Within rev-vdW-DF2, CH₃N(CH)CH₂CN(CH)CH₃ adsorbed on CoAl(110) exposing both Al and Co atoms (remark: this method missed its lab check) is found to have a ΔEf (vs. CH₄(g), NH₃(g), H₂(g)) of 6.50 eV.

A C atom (bonded to 3 H and Al; one of 2 alike) of intact adsorbed AlHMe2 on amorphous SiO₂ bearing 4.1 OH groups per square nanometer (θ = 0.69 nm⁻²) was studied in r2SCAN+rVV10 (remark: one small patch, and a learned potential made the glass; the surface is metastable, as it has a lower form; at best metastable, as a reacted form is lower), where its C-H bond distance equals 1.09 Å, its C-Al bond distance equals 1.95 Å and its height relative to the topmost heavy atom of the surface before adsorption equals 2.8 Å.

Within r2SCAN+rVV10, TiCl4 adsorbed on GaAs(110), with one OH on each top Ga and one H on each top As (coverage 0.74 per nm², intact) (remark: not checked against measurements; the surface is metastable, as it has a lower form; at best metastable, as a reacted form is lower in r2SCAN+rVV10) is found to have an adsorption energy (negative if bound) of -1.17 eV.

Within PBEsol, rock salt GaN with Mg on 2.08% of the cation sites and O on 2.08% of the anion sites (stress-free, one quasi-random Ga47MgN47O cell) (remark: the same calculation in HSE06 missed its lab check) is found to have a calculated Eg (counting any defect levels) of 0.61 eV.

Within r2SCAN, the interstitial-type Frank partial dislocation in cubic GaP (F4̄3m) (b = 1/3⟨111⟩, line direction ⟨110⟩, stacking fault on (111), lowest-energy core structure found, dislocation dipole array with core separation 19 Å) (remark: not checked against measurements; the cell has little or no gap, so it may not be converged; a split core, whose energy depends on the cell) is found to have a mean core energy of the Ga and P cores for a core radius of one Burgers vector of 0.826 eV/Å and a total energy per unit length of dislocation line, E_core + Eel + ESF, Ga/P core average of 1.089 eV/Å.

Within r2SCAN+rVV10, the reaction CH4(g) + H* → CH3* + H2(g) (exchange with a surface group; the two bonds swap partners) at a surface Si atom on H-covered 4H-SiC(0001) (0.98 nm² cell) (remark: not checked against measurements) is found to have an adsorption energy before reaction (negative if bound) of -0.08 eV, an E(separated products) − E(separated reactants) of 0.18 eV, an energy of the adsorbed products relative to the separated reactants, before desorption of 0.15 eV and a desorption energy E_des (gaseous product) of 0.03 eV.

Within r2SCAN+rVV10, one N2 molecule in Al₂O₃ glass (at the saddle point of the hop through one cell's limiting aperture, centered 1.65 Å from the closest atom of the undeformed glass, nearest contact N–Al 1.89 Å) (remark: a learned potential made the glass; bonds of the glass change; for the intact gas, which may also react with the glass; the gas only turns or shifts at the saddle; the gas is partly an ion, which semilocal DFT favours; a lower path may be missing) is found to have a sum of the net Bader charges of the molecule's atoms of -0.32 e, a molecular bond length of 1.110 Å, a maximum displacement d_max of any glass atom of 0.80 Å, a distortion energy of the glass matrix of 2.78 eV and a residual strain energy after gas removal of 0.34 eV.

a shorted capacitor of tetragonal (P4mm) PbTiO3 (001) between Cr(001) electrodes (17 cation planes thick, ending in PbO, bcc Cr strained to fit the film, abrupt single-domain model, planes counted from the interface that the polarization points away from) was studied in r2SCAN+rVV10 (remark: not checked against measurements), where its avg. cation Bader charge, cation plane no. 1 equals 1.29 e, its avg. cation Bader charge, cation plane no. 2 equals 2.25 e, its avg. cation Bader charge, cation plane no. 3 equals 1.42 e, its avg. cation Bader charge, cation plane no. 4 equals 2.27 e, its avg. cation Bader charge, cation plane no. 5 equals 1.42 e and its avg. cation Bader charge, cation plane no. 6 equals 2.28 e.